Relaxed structures from a DFT study of the reaction O-WCl4* + ZnEt2 → O-WEtCl3* + ZnEtCl (ligand swap with a co-reactant; following O-H* + WCl5 → O-WCl4* + HCl; the grafted W is bonded to one O and one OH of the surface) on α-cristobalite SiO2(101) with 4.9 single silanols per nm²

They can include metastable forms and reference structures, such as a clean host or a free molecule. Learned potentials proposed many of the starting structures, and made any amorphous part.

A slab (C2Cl3H20O64Si32W, net moment 1 μB), relaxed in r2SCAN+rVV10 with the first 40 atoms held:
122
Lattice="12.8567 0 0 -2.0524 12.6918 0 0 0 27.5" pbc="T T F"
H 7.08 2.814 6
H 3.353 5.987 6
H -0.375 9.16 6
H 8.755 12.333 6
H 1.73 0.184 6.474
H 10.859 3.357 6.474
H 7.132 6.53 6.474
H 3.405 9.703 6.474
O 5.86 1.102 7.332
O 2.133 4.275 7.332
O 11.262 7.448 7.332
O 7.535 10.621 7.332
Si 6.589 2.542 7.355
Si 2.862 5.715 7.355
Si -0.866 8.888 7.355
Si 8.264 12.061 7.355
Si 2.254 0.294 7.843
O 9.266 0.518 7.774
Si 11.383 3.467 7.843
O 5.539 3.691 7.774
Si 7.656 6.64 7.843
O 1.812 6.864 7.774
Si 3.929 9.813 7.843
O 10.942 10.037 7.774
O 0 2.816 7.898
O 9.129 5.989 7.898
O 5.402 9.162 7.898
O 1.675 12.335 7.898
Si 5.232 0.017 8.345
O 2.383 1.84 8.29
Si 1.505 3.19 8.345
O 11.512 5.013 8.29
Si 10.634 6.363 8.345
O 7.785 8.186 8.29
Si 6.907 9.536 8.345
O 4.058 11.358 8.29
O 7.806 2.577 8.414
O 4.078 5.75 8.414
O 0.351 8.923 8.414
O 9.48 12.096 8.414
Si 1.652 8.063 8.848
Si 9.106 1.718 8.859
O 10.407 2.675 8.864
Si 5.378 4.893 8.857
O 6.68 5.848 8.863
O 2.949 9.026 8.863
Si 10.781 11.238 8.854
O -0.775 12.195 8.863
O 5.215 0.66 9.83
O 1.494 3.856 9.808
O 10.64 7.01 9.822
O 6.95 10.186 9.815
O 1.478 7.452 10.332
O 8.924 1.151 10.364
O 5.19 4.341 10.365
O 10.615 10.66 10.357
Si 0.8 3.655 11.243
O 5.409 8.581 11.212
Si 6.23 9.976 11.234
Si 4.546 0.505 11.288
O 0.026 2.231 11.258
O 9.153 5.385 11.255
Si 9.944 6.799 11.258
O 1.628 11.822 11.31
O 5.232 11.215 11.502
O 3.585 1.755 11.621
O -0.222 4.866 11.556
O 8.937 8.026 11.564
Si 9.362 1.379 11.911
Si 5.639 4.599 11.904
Si 1.917 7.725 11.867
Si 11.033 10.911 11.903
O 2.02 9.322 12.108
O 10.838 0.801 12.202
O 7.096 3.979 12.191
O 5.773 6.174 12.235
O 3.387 7.153 12.188
O -0.358 10.309 12.238
O -1.706 12.483 12.232
O 9.452 2.951 12.266
O 1.971 3.727 12.349
O 5.717 0.455 12.401
Si 12.392 1.179 12.401
Si 8.65 4.343 12.401
O 11.094 6.838 12.397
Si 4.937 7.546 12.377
O 7.365 9.989 12.388
Si 1.201 10.674 12.356
Si -0.433 5.976 12.724
Si 8.695 9.129 12.729
Si 4.984 12.27 12.707
O 8.303 0.576 12.843
Si 3.286 2.881 12.759
O 0.837 6.972 12.802
O 9.957 10.139 12.832
O 4.562 3.868 12.866
O 5.217 8.257 13.816
O -0.183 1.831 13.863
O 8.911 5.026 13.857
O 1.604 11.235 13.856
H 0.749 1.869 14.135
O -0.774 5.252 14.14
O 8.351 8.388 14.137
H 5.092 10.541 14.141
O 4.655 11.401 14.059
O 2.824 2.215 14.159
H 9.819 4.975 14.187
H 6.115 8.163 14.166
H 8.744 7.524 14.303
H -0.296 4.451 14.376
H 3.449 1.699 14.702
Cl 2.042 8.708 15.32
H -0.752 10.314 15.329
H -0.648 12.079 15.368
W 2.354 11 15.527
Cl 4.79 0.62 15.838
C -0.619 11.177 15.983
H -1.47 11.214 16.668
C 0.685 11.08 16.786
Cl 4.038 10.592 16.996
H 0.683 10.171 17.393
H 0.795 11.947 17.443

A slab (C4Cl4H25O64Si32WZn, net moment 1 μB), relaxed in r2SCAN+rVV10 with the first 40 atoms held:
131
Lattice="12.8567 0 0 -2.0524 12.6918 0 0 0 27.5" pbc="T T F"
H 7.08 2.814 6
H 3.353 5.987 6
H -0.375 9.16 6
H 8.755 12.333 6
H 1.73 0.184 6.474
H 10.859 3.357 6.474
H 7.132 6.53 6.474
H 3.405 9.703 6.474
O 5.86 1.102 7.332
O 2.133 4.275 7.332
O 11.262 7.448 7.332
O 7.535 10.621 7.332
Si 6.589 2.542 7.355
Si 2.862 5.715 7.355
Si -0.866 8.888 7.355
Si 8.264 12.061 7.355
Si 2.254 0.295 7.843
O 9.267 0.518 7.773
Si 11.383 3.467 7.843
O 5.539 3.691 7.773
Si 7.656 6.64 7.843
O 1.812 6.864 7.773
Si 3.929 9.813 7.843
O 10.941 10.037 7.773
O 0 2.816 7.898
O 9.129 5.989 7.898
O 5.402 9.162 7.898
O 1.675 12.335 7.898
Si 5.232 0.017 8.345
O 2.383 1.84 8.29
Si 1.505 3.19 8.345
O 11.512 5.013 8.29
Si 10.634 6.363 8.345
O 7.785 8.186 8.29
Si 6.907 9.536 8.345
O 4.058 11.358 8.29
O 7.806 2.577 8.414
O 4.078 5.75 8.414
O 0.351 8.923 8.414
O 9.481 12.096 8.414
Si 1.647 8.063 8.845
Si 9.104 1.717 8.861
O 10.407 2.672 8.865
Si 5.376 4.894 8.857
O 6.682 5.845 8.864
O 2.951 9.019 8.867
Si 10.786 11.238 8.857
O -0.774 12.201 8.86
O 5.219 0.67 9.822
O 1.507 3.857 9.807
O 10.619 6.998 9.829
O 6.986 10.178 9.817
O 1.415 7.468 10.327
O 8.911 1.144 10.366
O 5.168 4.355 10.367
O 10.673 10.661 10.363
O 0.045 2.209 11.233
Si 0.828 3.626 11.246
O 5.536 8.475 11.185
Si 6.31 9.896 11.243
Si 4.57 0.459 11.279
O 9.23 5.336 11.317
Si 9.978 6.774 11.293
O 1.72 11.739 11.291
O 5.252 11.093 11.521
O -0.187 4.832 11.587
O 8.961 7.981 11.641
O 3.576 1.66 11.661
Si 1.93 7.678 11.844
Si 9.382 1.329 11.911
Si 5.65 4.549 11.905
Si -1.757 10.915 11.91
O 3.408 7.061 12.015
O 10.867 0.756 12.149
O 7.116 3.924 12.108
O 2.07 9.256 12.169
O -1.648 12.491 12.235
O 9.451 2.886 12.318
O 2.006 3.674 12.346
O 5.768 6.108 12.327
Si 4.933 7.486 12.32
O -0.286 10.328 12.269
O 5.778 0.412 12.356
Si 12.411 1.163 12.38
Si 8.653 4.289 12.423
O 11.172 6.833 12.382
O 7.42 9.935 12.409
Si 1.283 10.635 12.383
Si -0.388 5.949 12.746
Si 5.014 12.202 12.664
O 8.352 0.465 12.84
Si 3.301 2.816 12.778
O 0.909 6.918 12.837
Si 8.778 9.119 12.794
O 10.016 10.155 12.823
O 4.607 3.762 12.857
O 5.109 8.327 13.709
O -0.212 1.847 13.836
O 1.794 11.234 13.846
O 8.776 4.939 13.901
H 4.998 10.372 13.984
O 4.61 11.271 14.006
H 0.693 1.818 14.181
O 2.833 2.179 14.19
O -0.725 5.245 14.174
H 9.659 5.07 14.267
O 8.668 8.482 14.268
H -0.319 4.392 14.365
H 3.228 5.781 14.436
H 8.058 7.754 14.415
H 4.46 8.159 14.415
H 11.38 8.146 14.61
H 3.488 1.746 14.759
H -0.135 9.238 14.914
C -1.001 8.758 15.378
Cl 2.625 8.873 15.399
W 2.802 11.255 15.408
Cl 5.279 0.859 15.482
H 4.076 4.629 15.461
C 3.39 5.483 15.477
H 11.141 9.548 15.628
H 1.617 4.278 15.698
H 3.914 6.302 15.977
C 2.069 5.156 16.178
Zn 0.743 6.573 16.284
C -0.6 7.927 16.599
Cl 4.471 10.938 16.935
Cl 1.088 11.421 16.851
H 11.367 7.446 17.023
H 2.276 4.835 17.206
H -0.218 8.587 17.387

A slab (C4Cl4H25O64Si32WZn, net moment 1 μB), relaxed in r2SCAN+rVV10 with the first 40 atoms held:
131
Lattice="12.8567 0 0 -2.0524 12.6918 0 0 0 27.5" pbc="T T F"
H 7.08 2.814 6
H 3.353 5.987 6
H -0.375 9.16 6
H 8.755 12.333 6
H 1.73 0.184 6.474
H 10.859 3.357 6.474
H 7.132 6.53 6.474
H 3.405 9.703 6.474
O 5.86 1.102 7.332
O 2.133 4.275 7.332
O 11.262 7.448 7.332
O 7.535 10.621 7.332
Si 6.589 2.542 7.355
Si 2.862 5.715 7.355
Si -0.866 8.888 7.355
Si 8.264 12.061 7.355
Si 2.254 0.295 7.843
O 9.267 0.518 7.773
Si 11.383 3.467 7.843
O 5.539 3.691 7.773
Si 7.656 6.64 7.843
O 1.812 6.864 7.773
Si 3.929 9.813 7.843
O 10.941 10.037 7.773
O 0 2.816 7.898
O 9.129 5.989 7.898
O 5.402 9.162 7.898
O 1.675 12.335 7.898
Si 5.232 0.017 8.345
O 2.383 1.84 8.29
Si 1.505 3.19 8.345
O 11.512 5.013 8.29
Si 10.634 6.363 8.345
O 7.785 8.186 8.29
Si 6.907 9.536 8.345
O 4.058 11.358 8.29
O 7.806 2.577 8.414
O 4.078 5.75 8.414
O 0.351 8.923 8.414
O 9.481 12.096 8.414
Si 1.647 8.063 8.846
Si 9.104 1.717 8.86
O 10.407 2.673 8.865
Si 5.376 4.893 8.86
O 6.681 5.844 8.863
O 2.951 9.019 8.867
Si 10.787 11.238 8.858
O -0.775 12.201 8.86
O 5.213 0.67 9.822
O 1.516 3.86 9.803
O 10.618 6.996 9.829
O 6.98 10.176 9.818
O 1.414 7.473 10.329
O 8.909 1.147 10.365
O 5.167 4.359 10.373
O 10.677 10.664 10.367
O 0.03 2.213 11.21
Si 0.817 3.628 11.229
O 5.517 8.484 11.185
Si 6.302 9.899 11.246
Si 4.565 0.464 11.28
O 9.194 5.345 11.301
Si 9.963 6.774 11.287
O 1.712 11.745 11.3
O -0.199 4.84 11.546
O 5.252 11.102 11.526
O 8.958 7.991 11.633
O 3.577 1.674 11.658
Si 9.375 1.343 11.91
Si 5.631 4.561 11.917
Si 1.914 7.68 11.851
Si -1.764 10.926 11.917
O 3.391 7.065 12.036
O 7.095 3.933 12.136
O 10.859 0.772 12.156
O 2.05 9.257 12.186
O -1.658 12.503 12.235
O 9.438 2.902 12.309
O 1.982 3.672 12.339
O 5.754 6.121 12.33
Si 4.917 7.499 12.327
O -0.295 10.343 12.293
O 5.775 0.421 12.353
Si 12.405 1.178 12.371
Si 8.636 4.302 12.42
O 11.146 6.813 12.388
O 7.413 9.932 12.412
Si 1.276 10.645 12.398
Si -0.407 5.931 12.727
Si 5.013 12.215 12.665
O 8.347 0.481 12.842
Si 3.282 2.823 12.777
O 0.882 6.913 12.83
Si 8.775 9.121 12.793
O 10.003 10.169 12.824
O 4.575 3.787 12.868
O 5.097 8.349 13.708
O -0.207 1.881 13.817
O 8.79 4.964 13.893
O 1.798 11.25 13.853
H 4.999 10.395 13.999
O 4.612 11.295 14.015
O -0.724 5.179 14.135
H 0.7 1.843 14.162
O 2.8 2.172 14.179
H -0.348 4.303 14.284
H 9.68 5.061 14.251
O 8.675 8.474 14.264
H 2.569 5.304 14.437
H 8.159 7.674 14.39
H 4.442 8.208 14.414
H 3.455 1.744 14.753
H 11.28 7.969 14.788
H -0.388 9.213 15.072
W 2.808 11.308 15.415
Cl 5.272 0.916 15.458
C 2.89 5.417 15.476
H 3.57 6.274 15.505
C -0.891 8.36 15.546
Cl 2.671 8.928 15.452
H 3.489 4.535 15.727
Zn 0.449 7.015 15.951
C 1.708 5.613 16.431
H 1.136 4.678 16.497
H 10.407 9.597 16.46
C 11.151 8.847 16.749
Cl 1.076 11.477 16.839
Cl 4.47 11.044 16.96
H 10.605 8.028 17.225
H 2.083 5.792 17.444
H -1.07 9.294 17.517

A slab (C4Cl4H25O64Si32WZn, net moment 1 μB), relaxed in r2SCAN+rVV10 with the first 40 atoms held:
131
Lattice="12.8567 0 0 -2.0524 12.6918 0 0 0 27.5" pbc="T T F"
H 7.08 2.814 6
H 3.353 5.987 6
H -0.375 9.16 6
H 8.755 12.333 6
H 1.73 0.184 6.474
H 10.859 3.357 6.474
H 7.132 6.53 6.474
H 3.405 9.703 6.474
O 5.86 1.102 7.332
O 2.133 4.275 7.332
O 11.262 7.448 7.332
O 7.535 10.621 7.332
Si 6.589 2.542 7.355
Si 2.862 5.715 7.355
Si -0.866 8.888 7.355
Si 8.264 12.061 7.355
Si 2.254 0.295 7.843
O 9.267 0.518 7.773
Si 11.383 3.467 7.843
O 5.539 3.691 7.773
Si 7.656 6.64 7.843
O 1.812 6.864 7.773
Si 3.929 9.813 7.843
O 10.941 10.037 7.773
O 0 2.816 7.898
O 9.129 5.989 7.898
O 5.402 9.162 7.898
O 1.675 12.335 7.898
Si 5.232 0.017 8.345
O 2.383 1.84 8.29
Si 1.505 3.19 8.345
O 11.512 5.013 8.29
Si 10.634 6.363 8.345
O 7.785 8.186 8.29
Si 6.907 9.536 8.345
O 4.058 11.358 8.29
O 7.806 2.577 8.414
O 4.078 5.75 8.414
O 0.351 8.923 8.414
O 9.481 12.096 8.414
Si 1.653 8.065 8.849
Si 9.104 1.715 8.859
O 10.405 2.673 8.865
Si 5.377 4.893 8.858
O 6.681 5.847 8.863
O 2.95 9.027 8.862
Si 10.785 11.238 8.854
O -0.776 12.2 8.86
O 5.216 0.683 9.816
O 1.492 3.854 9.809
O 10.603 6.995 9.833
O 6.966 10.207 9.802
O 1.489 7.478 10.346
O 8.908 1.123 10.355
O 5.178 4.347 10.368
O 10.664 10.646 10.356
Si 0.794 3.679 11.247
O 5.462 8.541 11.16
Si 6.253 9.952 11.213
Si 4.538 0.523 11.265
O -0.03 2.287 11.272
O 9.162 5.391 11.343
Si 9.942 6.809 11.294
O 1.632 11.836 11.286
O 5.207 11.156 11.49
O 3.585 1.766 11.617
O -0.179 4.931 11.553
O 8.955 8.049 11.624
Si 9.359 1.34 11.901
Si 5.639 4.582 11.908
Si 1.949 7.766 11.873
Si 11.076 10.949 11.897
O 2.05 9.359 12.125
O 10.836 0.761 12.176
O 9.436 2.908 12.249
O 7.089 3.941 12.168
O 3.419 7.188 12.184
O -1.669 12.532 12.158
O 5.785 6.154 12.256
O -0.323 10.363 12.3
O 5.731 0.453 12.358
Si 12.378 1.188 12.388
O 1.965 3.72 12.352
Si 8.638 4.301 12.437
O 11.126 6.867 12.396
Si 4.98 7.542 12.353
O 7.374 10 12.369
Si 1.241 10.718 12.381
Si -0.396 6.027 12.727
Si 4.97 12.244 12.655
O 8.31 0.504 12.836
Si 3.279 2.88 12.767
O 0.876 7.029 12.832
Si 8.727 9.194 12.756
O 9.98 10.211 12.825
O 4.558 3.863 12.873
O 5.293 8.319 13.757
O 1.745 11.327 13.836
O -0.227 1.786 13.871
O 8.835 4.881 13.933
H 4.941 10.399 13.993
O 4.563 11.302 13.988
H 0.691 1.815 14.178
O 2.82 2.193 14.158
O -0.715 5.32 14.156
H 6.167 8.18 14.152
O 8.377 8.549 14.2
H 9.735 4.941 14.273
H -0.077 4.709 14.54
H 2.235 5.175 14.525
H 11.415 8.365 14.49
H 3.488 1.763 14.719
H 9.075 8.355 14.835
H 3.32 6.295 15.315
Cl 2.614 8.965 15.322
H -0.555 9.582 15.363
W 2.761 11.305 15.398
Cl 5.251 0.921 15.488
C 2.631 5.468 15.502
C -1.035 8.605 15.48
H 3.227 4.626 15.868
Zn 0.332 7.29 15.915
H 9.972 9.508 16.275
C 1.528 5.868 16.489
C 10.692 8.713 16.511
H 10.137 7.773 16.615
H 0.918 4.989 16.742
Cl 4.437 11.002 16.927
Cl 1.053 11.476 16.858
H 1.985 6.174 17.436
H 11.073 8.944 17.508

A slab (C4Cl4H25O64Si32WZn, net moment 1 μB), relaxed in r2SCAN+rVV10 with the first 40 atoms held:
131
Lattice="12.8567 0 0 -2.0524 12.6918 0 0 0 27.5" pbc="T T F"
H 7.08 2.814 6
H 3.353 5.987 6
H -0.375 9.16 6
H 8.755 12.333 6
H 1.73 0.184 6.474
H 10.859 3.357 6.474
H 7.132 6.53 6.474
H 3.405 9.703 6.474
O 5.86 1.102 7.332
O 2.133 4.275 7.332
O 11.262 7.448 7.332
O 7.535 10.621 7.332
Si 6.589 2.542 7.355
Si 2.862 5.715 7.355
Si -0.866 8.888 7.355
Si 8.264 12.061 7.355
Si 2.254 0.294 7.843
O 9.266 0.518 7.774
Si 11.383 3.467 7.843
O 5.539 3.691 7.774
Si 7.656 6.64 7.843
O 1.812 6.864 7.774
Si 3.929 9.813 7.843
O 10.942 10.037 7.774
O 0 2.816 7.898
O 9.129 5.989 7.898
O 5.402 9.162 7.898
O 1.675 12.335 7.898
Si 5.232 0.017 8.345
O 2.383 1.84 8.29
Si 1.505 3.19 8.345
O 11.512 5.013 8.29
Si 10.634 6.363 8.345
O 7.785 8.186 8.29
Si 6.907 9.536 8.345
O 4.058 11.358 8.29
O 7.806 2.577 8.414
O 4.078 5.75 8.414
O 0.351 8.923 8.414
O 9.48 12.096 8.414
Si 1.653 8.065 8.849
Si 9.103 1.715 8.86
O 10.405 2.672 8.865
Si 5.377 4.893 8.858
O 6.681 5.847 8.863
O 2.95 9.026 8.863
Si 10.784 11.237 8.856
O -0.777 12.2 8.86
O 5.213 0.687 9.815
O 1.494 3.849 9.811
O 10.614 6.99 9.836
O 6.966 10.213 9.798
O 1.484 7.477 10.344
O 8.906 1.125 10.357
O 5.179 4.352 10.369
O 10.658 10.647 10.359
Si 0.796 3.673 11.249
O 5.482 8.531 11.155
Si 6.256 9.952 11.209
Si 4.532 0.518 11.263
O -0.024 2.277 11.278
O 9.179 5.379 11.342
Si 9.954 6.801 11.298
O 1.627 11.829 11.272
O -0.18 4.925 11.55
O 5.201 11.146 11.488
O 3.574 1.755 11.623
O 8.959 8.035 11.619
Si 9.354 1.332 11.905
Si 5.641 4.582 11.909
Si 1.95 7.764 11.869
Si 11.071 10.936 11.903
O 2.049 9.358 12.121
O 10.833 0.756 12.177
O 7.095 3.947 12.162
O 3.423 7.193 12.169
O -1.679 12.519 12.174
O 9.434 2.898 12.265
O 5.781 6.151 12.272
O -0.324 10.355 12.298
O 5.726 0.444 12.354
Si 12.376 1.181 12.394
O 1.966 3.72 12.357
Si 8.644 4.297 12.437
O 11.131 6.864 12.411
Si 4.983 7.545 12.353
O 7.386 10.013 12.356
Si 1.238 10.716 12.372
Si -0.389 6.019 12.728
Si 4.963 12.233 12.655
O 8.304 0.492 12.835
Si 3.279 2.875 12.771
O 0.884 7.019 12.83
Si 8.719 9.179 12.75
O 9.987 10.18 12.832
O 4.567 3.845 12.867
O 5.286 8.337 13.75
O 1.741 11.336 13.822
O -0.232 1.785 13.875
O 8.846 4.888 13.93
H 4.916 10.377 13.979
O 4.551 11.287 13.983
H 6.172 8.222 14.131
H 0.684 1.806 14.188
O 2.82 2.198 14.167
O -0.691 5.294 14.154
O 8.318 8.535 14.18
H 9.74 4.877 14.29
H 2.7 5.437 14.334
H -0.061 4.65 14.496
H 3.488 1.768 14.727
H 8.975 8.11 14.744
H -1.006 8.646 14.862
Cl 2.551 8.962 15.318
C 3.004 5.499 15.382
W 2.745 11.304 15.391
Cl 5.264 0.915 15.475
H 3.631 6.389 15.469
H 3.639 4.632 15.588
H 10.22 6.91 15.697
C -0.937 8.275 15.893
Zn 0.517 6.996 16.018
H 1.263 4.609 16.311
C 1.801 5.569 16.328
C 10.568 7.72 16.351
H 9.791 8.495 16.404
H -0.673 9.147 16.499
Cl 1.035 11.513 16.841
Cl 4.413 10.974 16.92
H 2.154 5.661 17.361
H 10.614 7.287 17.353

A slab (C2Cl3H20O64Si32W, net moment 1 μB), relaxed in r2SCAN+rVV10 with the first 40 atoms held:
122
Lattice="12.8567 0 0 -2.0524 12.6918 0 0 0 27.5" pbc="T T F"
H 7.08 2.814 6
H 3.353 5.987 6
H -0.375 9.16 6
H 8.755 12.333 6
H 1.73 0.184 6.474
H 10.859 3.357 6.474
H 7.132 6.53 6.474
H 3.405 9.703 6.474
O 5.86 1.102 7.332
O 2.133 4.275 7.332
O 11.262 7.448 7.332
O 7.535 10.621 7.332
Si 6.589 2.542 7.355
Si 2.862 5.715 7.355
Si -0.866 8.888 7.355
Si 8.264 12.061 7.355
Si 2.254 0.295 7.843
O 9.267 0.518 7.773
Si 11.383 3.467 7.843
O 5.539 3.691 7.773
Si 7.656 6.64 7.843
O 1.812 6.864 7.773
Si 3.929 9.813 7.843
O 10.941 10.037 7.773
O 0 2.816 7.898
O 9.129 5.989 7.898
O 5.402 9.162 7.898
O 1.675 12.335 7.898
Si 5.232 0.017 8.345
O 2.383 1.84 8.29
Si 1.505 3.19 8.345
O 11.512 5.013 8.29
Si 10.634 6.363 8.345
O 7.785 8.186 8.29
Si 6.907 9.536 8.345
O 4.058 11.358 8.29
O 7.806 2.577 8.414
O 4.078 5.75 8.414
O 0.351 8.923 8.414
O 9.481 12.096 8.414
Si 1.649 8.063 8.849
Si 10.773 11.24 8.842
Si 9.107 1.719 8.851
O 10.408 2.675 8.862
Si 5.379 4.893 8.851
O 6.68 5.849 8.862
O 2.948 9.025 8.867
O -0.769 12.182 8.868
O 1.551 3.826 9.825
O 10.657 7.013 9.822
O 6.951 10.176 9.82
O 5.246 0.61 9.853
O 8.926 1.133 10.343
O 5.198 4.322 10.349
O 1.458 7.474 10.342
O 10.509 10.673 10.329
Si 4.674 0.419 11.346
O 0.193 2.109 11.253
Si 0.933 3.547 11.286
O 9.298 5.325 11.276
Si 10.048 6.756 11.294
O 5.505 8.538 11.27
Si 6.329 9.932 11.283
O 1.824 11.694 11.417
O -0.114 4.722 11.644
O 5.327 11.152 11.623
O 3.668 1.622 11.706
O 9.022 7.939 11.677
Si 11.084 10.825 11.825
Si 9.485 1.339 11.852
Si 5.752 4.533 11.859
Si 1.995 7.618 11.861
O -0.302 10.14 11.852
O 10.956 0.693 12.014
O 7.214 3.877 12.029
O 3.478 7.025 12.029
O 9.618 2.901 12.223
O 5.884 6.097 12.236
O 2.096 9.193 12.267
Si 1.19 10.51 12.282
O -1.571 12.368 12.264
O 5.864 0.429 12.439
Si 12.49 1.057 12.356
O 2.109 3.597 12.391
Si 8.746 4.255 12.366
O 11.253 6.775 12.374
Si 5.008 7.444 12.361
O 7.506 9.933 12.384
O 8.46 0.583 12.846
Si 3.446 2.795 12.812
Si -0.325 5.872 12.766
O 0.978 6.836 12.839
Si 8.817 9.084 12.812
O 10.113 10.056 12.849
Si 5.149 12.265 12.781
O 4.723 3.781 12.851
O -0.217 1.732 13.826
O 8.835 4.861 13.863
O 5.248 8.009 13.862
O 1.111 11.006 13.87
H 4.916 8.882 14.107
H 9.706 5.057 14.225
O -0.676 5.2 14.202
O 4.973 11.427 14.154
O 3.135 2.185 14.276
O 8.653 8.478 14.297
H 0.5 1.417 14.391
H -0.315 4.326 14.385
H 7.815 8.051 14.502
H 3.833 1.895 14.869
H 4.701 11.844 14.977
W 1.305 11.166 15.643
Cl 2.985 9.608 15.951
Cl -0.436 12.636 16.089
Cl 4.798 0.062 16.533
H 0.425 8.781 16.47
H -0.921 9.959 16.506
C 0.133 9.797 16.741
C 0.406 10.061 18.226
H 1.454 9.901 18.486
H 0.119 11.07 18.525
H -0.185 9.366 18.829
